Simulation summary

Cs3Cr2O8H [C2/c] / r2SCAN / size of the H NMR quadrupolar coupling CQ: 0.035 MHz / highest pure quadrupole resonance frequency of hydrogen: 0.029 MHz
LaRuSi3 [I4mm] / r2SCAN / size of the Ru NMR quadrupolar coupling CQ: 29.0 MHz / highest pure quadrupole resonance frequency of ruthenium: 8.69 MHz
Ga₂PtMgCa [Imm2, #44] / r2SCAN / size of the Mg NMR quadrupolar coupling CQ: 4.95 MHz / highest pure quadrupole resonance frequency of magnesium: 1.39 MHz
Pd₂PuGeSi [I4mm, #107] / r2SCAN / size of the Ge NMR quadrupolar coupling CQ: 19.4 MHz / highest pure quadrupole resonance frequency of germanium: 3.21 MHz / EFG Vzz (Si): 2.07 ×10²¹ V/m² / quadrupole asymmetry parameter for silicon: 0.25
Ti₂ScSr₃O₉ [P3̄m1, #164] / r2SCAN / size of the Ti NMR quadrupolar coupling CQ: 1.65 MHz / highest pure quadrupole resonance frequency of titanium: 0.354 MHz
Mg₆Sr₄F₁₉ [I23, #197] / r2SCAN / size of the Mg NMR quadrupolar coupling CQ: 4.05 MHz / highest pure quadrupole resonance frequency of magnesium: 1.19 MHz
Pt₁₄NiNb [P4/mmm, #123] / r2SCAN / size of the Ni NMR quadrupolar coupling CQ: 33.4 MHz / highest pure quadrupole resonance frequency of nickel: 16.7 MHz
NiBa₂AsN [P4/mmm, #123] / r2SCAN / size of the Ni NMR quadrupolar coupling CQ: 10.7 MHz / highest pure quadrupole resonance frequency of nickel: 5.35 MHz / EFG Vzz (As): 25.6 ×10²¹ V/m² / quadrupole asymmetry parameter for arsenic: 0.00 / size of the As NMR quadrupolar coupling CQ: 193 MHz / highest pure quadrupole resonance frequency of arsenic: 96.4 MHz
MoCr2Rh5 [I4/mmm] / r2SCAN / size of the Cr NMR quadrupolar coupling CQ: 2.44 MHz / highest pure quadrupole resonance frequency of chromium: 1.22 MHz
La2Ni3AlGe4 [P-4m2] / r2SCAN / size of the Al NMR quadrupolar coupling CQ: 4.42 MHz / highest pure quadrupole resonance frequency of aluminum: 1.33 MHz
InHgRbCl₄ [P2₁/m, #11] / r2SCAN+rVV10 / size of the In NMR quadrupolar coupling CQ: 154 MHz / highest pure quadrupole resonance frequency of indium: 24.9 MHz
In₂ZrMg [P4/mmm, #123] / r2SCAN / size of the Zr NMR quadrupolar coupling CQ: 1.65 MHz / highest pure quadrupole resonance frequency of zirconium: 0.496 MHz / EFG Vzz (In): 13.4 ×10²¹ V/m² / quadrupole asymmetry parameter for indium: 0.76 / size of the In NMR quadrupolar coupling CQ: 250 MHz / highest pure quadrupole resonance frequency of indium: 39.7 MHz
VRu4Si3 [P4/mmm] / r2SCAN / size of the Ru NMR quadrupolar coupling CQ: 3.24 MHz / highest pure quadrupole resonance frequency of ruthenium: 0.914 MHz
BaCoRuO6 [P312] / r2SCAN+U / size of the Co NMR quadrupolar coupling CQ: 12.7 MHz / highest pure quadrupole resonance frequency of cobalt: 2.73 MHz / EFG Vzz (Ru): -9.42 ×10²¹ V/m² / quadrupole asymmetry parameter for ruthenium: 0.00 / size of the Ru NMR quadrupolar coupling CQ: 105 MHz / highest pure quadrupole resonance frequency of ruthenium: 31.4 MHz
BaMnSi [P4/nmm] / r2SCAN+rVV10 / size of the Mn NMR quadrupolar coupling CQ: 13.8 MHz / highest pure quadrupole resonance frequency of manganese: 4.13 MHz / EFG Vzz (Si): 0.96 ×10²¹ V/m² / quadrupole asymmetry parameter for silicon: 0.00
ordered AgSn₀.₅Ge₀.₅S₂ [Pmn2₁, #31] / r2SCAN / size of the Ge NMR quadrupolar coupling CQ: 15.9 MHz / highest pure quadrupole resonance frequency of germanium: 2.45 MHz